Simulation summary

Calculations on TiCoPt (Cmcm, No. 63) with r²SCAN yield a net moment of 0.00 μB/atom.
With r2SCAN+rVV10, we obtain for Cs2AcNpSe4 (P2/m) a net moment of 0.50 μB/atom.
With r²SCAN, we obtain for HfMn4Ge6 (Fmm2) a net moment of 0.00 μB/atom.
Calculations on Sc3C2Sb (P63/mmc, No. 194) with r²SCAN yield a net moment of 0.03 μB/atom.
With r²SCAN, we obtain for TiTa5 (Cmmm, No. 65) a net moment of 0.00 μB/atom.
Calculations on Ba6IrBi2 (P21/c, No. 14) with r2SCAN+rVV10 yield a net moment of 0.11 μB/atom.
With r²SCAN, we obtain for VRh5Ga4 (Cmmm, No. 65) a net moment of 0.01 μB/atom.
With r2SCAN+U, we obtain for Fe2O(CO3)2 (P21/c, No. 14) a net moment of 0.00 μB/atom.
With r2SCAN+rVV10, we obtain for VMoTe4 (P-6m2, No. 187) a net moment of 0.17 μB/atom.
Calculations on VRuPd (Cmc21) with r²SCAN yield a net moment of 0.00 μB/atom.
Calculations on Cs3TeF8 (I-42m, No. 121) with r²SCAN yield a net moment of 0.00 μB/atom.
With r2SCAN+U, we obtain for TlNpNbO6 (P-31c, No. 163) a net moment of 0.11 μB/atom.
Calculations on Rb2NiNp3O12 (C2/m, No. 12) with r2SCAN+U yield a net moment of 0.17 μB/atom.
With r²SCAN, we obtain for CrNp8S17 (C2/m, No. 12) a net moment of 1.08 μB/atom.
With r2SCAN+U, we obtain for C2/c clinoferrosilite (ferrous metasilicate) a net moment of 0.00 μB/atom.
With r2SCAN+rVV10, we obtain for Ag2PuCl6 (P21/c) a net moment of 0.44 μB/atom.
Calculations on RbNaNp2Br8 (P-1) with r2SCAN+rVV10 yield a net moment of 0.67 μB/atom.
Calculations on Ag5F6 (C2/m, No. 12) with r²SCAN yield a net moment of 0.00 μB/atom.
With r2SCAN+rVV10, we obtain for Rb2U2SnSe6 (C2/m, No. 12) a net moment of 0.36 μB/atom.
Calculations on VPd6Ag (P4/mmm, No. 123) with r²SCAN yield a net moment of 0.00 μB/atom.
With r2SCAN+U, we obtain for K4MnNp3O12 (Im-3m, No. 229) a net moment of 0.00 μB/atom.
Calculations on Yb3Os2O10 (C2/m, No. 12) with r²SCAN yield a net moment of 0.00 μB/atom.
Calculations on VCo5Pt6 (Immm) with r²SCAN yield a net moment of 0.84 μB/atom.
Calculations on Rb2LiNbCl6 (C2/m) with r2SCAN+rVV10 yield a net moment of 0.00 μB/atom.